Relaxed structures from a DFT study of F on C's site at the Si core of the 90° Shockley partial in SiC (F-43m)

They can include metastable forms and reference structures, such as a clean host or a free molecule. Learned potentials proposed many of the starting structures, and made any amorphous part.

The defect in the dipole's cell (C287FSi288, charge +2, net moment 1 μB), relaxed in r2SCAN:
576
Lattice="15.0888 -15.1411 0.0158 16.9147 15.1411 -0.0209 0 0 12.3218" pbc="T T T"
C 8.442 -7.895 0.008
C 19.138 -7.872 0.007
Si 15.607 -7.256 0.006
Si 20.905 -7.251 0.008
C 15.641 -5.364 0.007
C 20.926 -5.38 0.011
Si 22.699 -4.783 0.027
Si 12.084 -4.719 0.005
Si 17.43 -4.735 0.007
C 22.751 -2.899 0.027
C 27.848 -2.915 0.007
C 12.166 -2.813 0.021
C 17.531 -2.846 0.006
Si 14.014 -2.198 0.018
C 2.634 -0.31 0.023
C 14.234 -0.309 0.042
Si 16.066 0.326 0.013
C 16.264 2.211 0.01
C 27.272 2.155 0.002
C 11.067 2.342 0.009
Si 18.074 2.841 0.001
Si 12.823 2.906 0.013
C 18.148 4.731 0.004
C 23.547 4.674 0.025
C 12.863 4.767 0.014
Si 19.947 5.348 0.005
Si 25.351 5.316 -0.002
Si 9.346 5.396 -0.005
Si 14.629 5.382 0.009
C 9.34 7.244 0.003
C 19.963 7.247 0
C 14.634 7.256 0.009
Si 11.104 7.859 0.025
Si 16.4 7.888 0
Si 21.751 7.874 0.001
C 16.363 9.774 -0.006
C 21.727 9.779 -0.013
Si 12.828 10.359 0.007
Si 18.125 10.406 -0.013
Si 10.921 0.499 0.123
Si 23.543 2.749 0.064
C 11.082 9.718 0.051
Si 24.523 -2.322 0.172
C 25.058 -0.499 0.606
Si 8.773 0.542 0.834
C 26.593 -0.493 1.314
C 9.384 -2.789 1.435
C 13.059 -12.937 1.542
Si 14.82 -12.297 1.546
C 14.742 -10.408 1.545
C 20.04 -10.378 1.535
Si 11.132 -9.815 1.546
Si 16.508 -9.772 1.546
C 11.13 -7.895 1.54
C 16.491 -7.885 1.545
C 21.778 -7.883 1.543
Si 7.539 -7.261 1.548
Si 12.929 -7.261 1.544
Si 18.261 -7.251 1.547
C 12.961 -5.355 1.546
C 18.29 -5.37 1.547
C 7.542 -5.327 1.534
Si 20.066 -4.753 1.55
Si 9.366 -4.722 1.489
Si 14.77 -4.733 1.548
C 20.145 -2.869 1.544
C 3.822 -2.823 1.541
Si 5.591 -2.166 1.533
Si 16.692 -2.207 1.545
C 22.167 -0.383 1.491
C 16.922 -0.32 1.534
Si 18.754 0.31 1.503
Si 30.181 0.311 1.507
C 3.277 2.224 1.53
C 18.953 2.196 1.533
C 8.459 2.257 1.47
Si 26.271 2.719 1.549
Si 20.792 2.799 1.535
Si 4.996 2.893 1.518
Si 10.209 2.954 1.543
C 15.49 4.737 1.549
C 20.842 4.703 1.543
C 26.244 4.659 1.534
C 10.216 4.795 1.546
Si 6.699 5.405 1.515
Si 17.273 5.367 1.544
C 22.662 7.238 1.544
C 17.288 7.257 1.541
Si 19.068 7.884 1.537
C 13.715 9.753 1.55
C 19.038 9.782 1.53
Si 15.464 10.397 1.535
Si 20.812 10.416 1.523
C 15.376 12.282 1.521
Si 17.113 12.93 1.517
C 16.902 14.821 1.514
Si 23.546 -7.286 1.555
C 23.542 -5.442 1.563
Si 25.292 -4.833 1.628
C 14.87 -2.839 1.553
Si 21.922 -2.272 1.556
Si 26.966 -2.328 1.554
Si 11.296 -2.16 1.554
C 5.384 -0.27 1.599
Si 3.502 0.341 1.556
Si 13.427 0.341 1.606
C 13.626 2.225 1.562
Si 15.418 2.852 1.552
Si 22.65 5.314 1.564
Si 11.991 5.39 1.553
C 11.987 7.248 1.562
Si 13.749 7.879 1.551
C 25.263 -2.992 1.717
C 11.591 -0.275 1.682
C 24.383 2.103 1.656
Si 23.918 0.23 1.869
F 8.385 -0.622 2.07
Si 8.438 -2.376 2.965
C 29.285 -0.336 3.006
Si 21.337 0.267 3.021
Si 27.404 0.263 2.96
Si 7.592 2.943 3.027
C 7.591 4.795 3.042
C 15.728 -12.928 3.084
Si 17.474 -12.287 3.087
C 12.053 -10.426 3.084
C 17.401 -10.404 3.085
Si 13.835 -9.786 3.083
Si 19.153 -9.761 3.081
C 8.44 -7.896 3.09
C 13.823 -7.889 3.083
C 19.134 -7.89 3.084
Si 10.236 -7.254 3.078
Si 15.608 -7.258 3.085
Si 20.896 -7.271 3.084
C 15.642 -5.367 3.086
C 20.903 -5.416 3.089
C 10.255 -5.319 3.061
Si 22.669 -4.842 3.096
Si 6.62 -4.715 3.078
Si 12.081 -4.715 3.085
Si 17.43 -4.736 3.086
C 22.674 -3.018 3.092
C 27.851 -2.9 3.102
C 12.155 -2.81 3.098
C 17.529 -2.848 3.085
C 6.595 -2.746 3.068
Si 2.873 -2.202 3.079
Si 14.021 -2.197 3.095
Si 19.323 -2.224 3.081
C 2.657 -0.31 3.081
C 14.274 -0.311 3.117
C 19.539 -0.336 3.06
Si 0.838 0.323 3.065
Si 16.097 0.326 3.088
C 16.276 2.211 3.086
C 21.655 2.153 3.098
C 27.247 2.161 3.061
C 5.861 2.32 3.07
C 11.028 2.321 3.104
Si 18.084 2.84 3.078
Si 29.036 2.814 3.056
Si 12.804 2.893 3.098
C 18.154 4.732 3.081
C 23.544 4.674 3.126
C 12.853 4.76 3.096
Si 19.953 5.349 3.082
Si 25.351 5.313 3.082
Si 9.345 5.417 3.081
Si 14.626 5.378 3.089
C 9.34 7.262 3.087
C 14.633 7.254 3.089
C 19.97 7.254 3.078
Si 11.11 7.859 3.107
Si 16.399 7.888 3.082
Si 21.761 7.88 3.079
C 11.092 9.706 3.133
C 16.363 9.774 3.076
C 21.744 9.803 3.067
Si 12.829 10.364 3.096
Si 18.126 10.406 3.069
C 18.034 12.296 3.058
Si 14.468 12.918 3.053
Si 6.132 0.481 3.192
Si 23.532 2.75 3.185
Si 24.355 -2.346 3.269
Si 10.774 0.487 3.258
C 23.841 -0.513 3.733
Si 8.389 0.552 4.298
C 22.301 -0.502 4.407
C 26.735 -0.38 4.545
C 13.045 -12.94 4.617
Si 14.814 -12.302 4.621
C 14.738 -10.411 4.624
C 20.041 -10.368 4.627
Si 11.151 -9.791 4.625
Si 16.506 -9.775 4.623
C 11.14 -7.88 4.618
C 16.489 -7.888 4.625
C 21.782 -7.879 4.624
Si 7.541 -7.256 4.632
Si 12.936 -7.255 4.622
Si 18.259 -7.254 4.623
Si 23.548 -7.273 4.644
C 12.968 -5.354 4.62
C 18.285 -5.376 4.627
C 23.544 -5.423 4.649
C 7.544 -5.315 4.621
Si 20.06 -4.765 4.627
Si 9.355 -4.694 4.6
Si 14.775 -4.733 4.626
C 20.132 -2.892 4.625
C 3.819 -2.832 4.614
C 14.877 -2.84 4.629
C 9.369 -2.677 4.564
Si 21.905 -2.328 4.615
Si 26.961 -2.27 4.631
Si 5.58 -2.163 4.626
Si 16.696 -2.205 4.626
Si 11.306 -2.147 4.637
C 16.925 -0.318 4.626
Si 3.468 0.339 4.626
Si 18.738 0.315 4.607
Si 30.159 0.309 4.564
C 3.277 2.227 4.613
C 13.637 2.23 4.636
C 18.944 2.204 4.621
C 8.455 2.384 4.579
Si 20.774 2.815 4.623
Si 26.341 2.801 4.634
Si 4.996 2.908 4.613
Si 15.43 2.856 4.627
Si 10.199 2.982 4.625
C 15.493 4.74 4.628
C 20.837 4.716 4.627
C 26.28 4.706 4.618
C 10.223 4.818 4.629
Si 22.646 5.33 4.647
Si 6.704 5.406 4.596
Si 11.994 5.401 4.636
Si 17.277 5.368 4.623
C 11.992 7.255 4.646
C 17.29 7.257 4.621
C 22.662 7.251 4.626
Si 13.753 7.88 4.631
Si 19.07 7.884 4.619
C 13.72 9.75 4.629
C 19.039 9.78 4.61
Si 15.466 10.401 4.615
Si 20.813 10.414 4.609
C 15.376 12.289 4.599
Si 17.115 12.932 4.595
C 16.901 14.824 4.574
Si 25.301 -4.819 4.687
C 25.278 -2.97 4.742
C 5.265 -0.283 4.653
C 11.615 -0.265 4.725
Si 13.467 0.349 4.659
C 24.558 2.139 4.74
Si 24.989 0.257 4.953
C 7.95 -0.26 6.007
C 10.265 -5.319 6.135
Si 8.333 -2.136 6.098
C 19.626 -0.339 6.107
C 29.367 -0.339 6.119
Si 0.824 0.323 6.147
Si 21.511 0.258 6.051
Si 27.57 0.262 6.077
C 21.688 2.156 6.14
C 5.889 2.268 6.146
Si 29.048 2.826 6.149
Si 7.59 2.967 6.116
C 7.582 4.81 6.143
C 18.039 12.3 6.139
Si 14.474 12.91 6.139
C 15.72 -12.927 6.161
Si 17.465 -12.283 6.162
C 12.057 -10.418 6.166
C 17.4 -10.398 6.163
Si 13.838 -9.781 6.166
Si 19.15 -9.739 6.158
C 8.442 -7.888 6.172
C 13.824 -7.884 6.164
C 19.139 -7.868 6.163
Si 10.238 -7.251 6.154
Si 15.609 -7.256 6.166
Si 20.907 -7.249 6.165
C 15.642 -5.364 6.168
C 20.927 -5.379 6.17
Si 22.7 -4.781 6.188
Si 6.604 -4.701 6.165
Si 12.089 -4.719 6.157
Si 17.431 -4.735 6.167
C 22.751 -2.898 6.188
C 27.848 -2.912 6.168
C 6.544 -2.794 6.152
C 12.178 -2.819 6.157
C 17.533 -2.844 6.167
Si 2.881 -2.197 6.162
Si 14.032 -2.198 6.168
Si 19.335 -2.221 6.158
C 2.647 -0.308 6.164
C 14.292 -0.311 6.181
Si 16.099 0.326 6.164
Si 6.096 0.393 6.163
C 16.276 2.214 6.168
C 27.272 2.156 6.162
C 11.057 2.353 6.171
Si 18.083 2.845 6.161
Si 23.544 2.751 6.226
Si 12.835 2.913 6.174
C 18.153 4.735 6.165
C 23.549 4.678 6.187
C 12.864 4.771 6.175
Si 25.352 5.32 6.162
Si 9.344 5.418 6.165
Si 14.634 5.385 6.17
Si 19.951 5.353 6.166
C 9.34 7.261 6.17
C 14.637 7.26 6.171
C 19.968 7.254 6.161
Si 11.107 7.867 6.188
Si 16.403 7.891 6.162
Si 21.757 7.882 6.164
C 11.083 9.724 6.213
C 16.366 9.777 6.156
C 21.737 9.791 6.15
Si 12.83 10.362 6.168
Si 18.13 10.409 6.151
Si 24.523 -2.321 6.333
Si 10.996 0.524 6.28
C 25.057 -0.498 6.767
Si 8.759 0.54 7.436
C 26.593 -0.492 7.475
C 9.41 -2.744 7.596
C 8.448 2.336 7.649
C 13.059 -12.936 7.7
Si 14.819 -12.296 7.703
C 14.742 -10.406 7.704
C 20.032 -10.357 7.69
Si 11.132 -9.811 7.706
Si 16.508 -9.771 7.704
C 11.129 -7.887 7.698
C 16.492 -7.884 7.706
C 21.775 -7.871 7.706
Si 12.93 -7.258 7.704
Si 23.545 -7.279 7.72
Si 7.543 -7.243 7.714
Si 18.262 -7.249 7.706
C 12.961 -5.351 7.704
C 18.29 -5.368 7.708
C 23.542 -5.437 7.726
C 7.55 -5.303 7.699
Si 20.066 -4.752 7.711
Si 9.363 -4.676 7.662
Si 14.77 -4.732 7.708
C 20.145 -2.868 7.706
C 3.835 -2.812 7.705
C 14.87 -2.837 7.713
Si 21.922 -2.271 7.718
Si 26.966 -2.326 7.715
Si 11.321 -2.168 7.686
Si 16.694 -2.205 7.706
Si 5.614 -2.144 7.714
C 22.166 -0.382 7.654
C 5.355 -0.253 7.732
C 16.931 -0.318 7.697
Si 3.483 0.349 7.7
Si 13.502 0.347 7.724
Si 18.76 0.311 7.666
Si 30.18 0.311 7.663
C 3.266 2.231 7.684
C 13.642 2.228 7.713
C 18.957 2.199 7.695
Si 26.271 2.721 7.71
Si 20.795 2.802 7.697
Si 4.978 2.921 7.672
Si 15.431 2.858 7.71
Si 10.205 2.965 7.715
C 15.494 4.74 7.709
C 20.845 4.708 7.704
C 26.245 4.662 7.695
C 10.219 4.803 7.711
Si 22.654 5.322 7.726
Si 6.692 5.421 7.676
Si 11.992 5.393 7.717
Si 17.278 5.371 7.705
C 11.989 7.25 7.723
C 22.667 7.249 7.706
C 17.292 7.261 7.703
Si 13.75 7.88 7.712
Si 19.073 7.89 7.7
C 13.716 9.753 7.711
C 19.045 9.788 7.692
Si 15.465 10.398 7.696
Si 20.823 10.428 7.69
C 15.375 12.282 7.68
Si 17.113 12.931 7.677
C 16.9 14.822 7.663
Si 25.292 -4.83 7.791
C 11.71 -0.292 7.759
C 24.384 2.105 7.817
C 25.263 -2.989 7.879
Si 23.918 0.231 8.031
C 9.119 -0.29 9.065
Si 27.405 0.263 9.121
C 15.719 -12.927 9.242
Si 17.463 -12.283 9.246
C 12.054 -10.425 9.243
C 17.398 -10.401 9.245
Si 13.836 -9.784 9.244
Si 19.148 -9.754 9.243
C 8.442 -7.891 9.25
C 13.823 -7.886 9.244
C 19.132 -7.885 9.247
Si 15.608 -7.257 9.246
Si 20.894 -7.267 9.248
Si 10.236 -7.244 9.237
C 15.641 -5.364 9.248
C 10.256 -5.313 9.22
Si 6.65 -4.65 9.244
Si 12.078 -4.711 9.244
Si 17.429 -4.735 9.249
C 17.526 -2.847 9.249
C 6.651 -2.67 9.237
Si 2.867 -2.199 9.237
Si 19.321 -2.224 9.245
Si 8.595 -2.125 9.171
C 2.63 -0.307 9.224
C 19.536 -0.335 9.226
C 29.287 -0.336 9.165
Si 0.825 0.324 9.217
Si 21.336 0.268 9.185
C 11.017 2.243 9.239
C 16.278 2.213 9.247
C 27.248 2.161 9.222
C 5.815 2.368 9.221
Si 18.086 2.841 9.239
Si 29.037 2.815 9.215
Si 7.564 2.978 9.193
C 18.157 4.734 9.242
C 7.578 4.817 9.211
Si 25.352 5.318 9.243
Si 9.342 5.414 9.246
Si 14.621 5.369 9.25
Si 19.956 5.355 9.244
C 14.629 7.247 9.249
C 19.977 7.262 9.239
Si 16.397 7.884 9.243
Si 21.77 7.897 9.242
C 16.362 9.771 9.236
C 21.764 9.826 9.229
Si 18.125 10.405 9.23
C 18.029 12.295 9.217
Si 14.468 12.918 9.213
C 20.902 -5.413 9.252
Si 22.668 -4.84 9.259
C 22.673 -3.017 9.254
C 27.851 -2.901 9.262
C 12.154 -2.804 9.255
Si 14.017 -2.195 9.256
C 14.271 -0.308 9.279
Si 16.097 0.327 9.251
Si 10.87 0.361 9.284
Si 5.984 0.519 9.328
C 21.655 2.155 9.26
Si 23.533 2.752 9.347
Si 12.795 2.867 9.253
C 12.846 4.74 9.253
C 23.545 4.677 9.287
C 9.339 7.26 9.25
Si 11.108 7.856 9.269
C 11.092 9.704 9.294
Si 12.828 10.363 9.257
Si 24.355 -2.345 9.431
C 23.841 -0.513 9.895
Si 8.075 0.525 10.325
C 22.301 -0.502 10.569
C 26.737 -0.381 10.706
Si 30.159 0.308 10.726
C 8.434 2.319 10.71
C 16.901 14.824 10.736
C 13.044 -12.94 10.778
Si 14.812 -12.302 10.783
C 14.737 -10.411 10.786
C 20.03 -10.361 10.794
Si 11.152 -9.791 10.784
Si 16.505 -9.775 10.787
C 11.141 -7.882 10.775
C 16.488 -7.888 10.787
C 21.778 -7.877 10.79
Si 12.934 -7.252 10.783
Si 18.258 -7.255 10.788
Si 23.547 -7.276 10.806
Si 7.541 -7.249 10.79
C 18.285 -5.376 10.789
C 23.544 -5.425 10.811
C 7.549 -5.312 10.783
C 12.965 -5.348 10.784
Si 20.059 -4.765 10.79
Si 25.301 -4.822 10.848
Si 9.363 -4.689 10.769
Si 14.771 -4.73 10.789
C 20.131 -2.893 10.787
C 3.807 -2.836 10.771
C 9.405 -2.755 10.758
C 14.867 -2.836 10.796
Si 21.904 -2.328 10.776
Si 26.961 -2.271 10.792
Si 5.567 -2.15 10.764
Si 11.291 -2.164 10.814
Si 16.688 -2.205 10.791
C 5.154 -0.282 10.798
C 16.908 -0.318 10.797
Si 3.41 0.337 10.785
Si 13.432 0.344 10.822
Si 18.729 0.315 10.772
C 3.253 2.229 10.775
C 13.631 2.223 10.795
C 18.94 2.203 10.784
Si 20.772 2.816 10.785
Si 26.342 2.801 10.795
Si 4.969 2.918 10.777
Si 10.192 2.913 10.771
Si 15.422 2.851 10.788
C 15.49 4.736 10.788
C 20.836 4.716 10.788
C 26.281 4.705 10.777
C 10.215 4.771 10.779
Si 22.645 5.331 10.807
Si 6.695 5.409 10.764
Si 11.985 5.379 10.795
Si 17.274 5.365 10.783
C 11.986 7.24 10.805
C 17.288 7.255 10.782
C 22.663 7.252 10.786
Si 13.748 7.872 10.791
Si 19.068 7.882 10.779
C 13.717 9.744 10.79
C 19.037 9.777 10.77
Si 15.463 10.397 10.775
Si 20.812 10.415 10.766
C 15.373 12.287 10.759
Si 17.112 12.931 10.755
C 25.278 -2.972 10.903
C 11.58 -0.276 10.867
C 24.559 2.139 10.901
Si 24.99 0.257 11.114
C 7.774 -0.317 11.946
Si 8.3 -2.174 12.194
Si 21.509 0.258 12.211
Si 27.571 0.261 12.239
C 15.717 -12.928 12.327
Si 17.462 -12.286 12.331
C 12.057 -10.419 12.327
C 17.399 -10.4 12.329
Si 13.838 -9.782 12.327
Si 19.149 -9.744 12.329
C 13.822 -7.884 12.325
Si 10.241 -7.263 12.315
C 10.271 -5.348 12.296
Si 6.593 -4.718 12.318
C 6.517 -2.821 12.306
Si 2.872 -2.2 12.319
Si 19.332 -2.222 12.319
C 19.622 -0.34 12.269
C 29.369 -0.34 12.283
Si 0.819 0.321 12.319
Si 6.028 0.354 12.291
C 5.874 2.249 12.295
C 21.686 2.154 12.3
Si 29.048 2.825 12.311
Si 7.576 2.939 12.26
C 7.583 4.785 12.299
C 18.033 12.296 12.299
Si 14.474 12.908 12.301
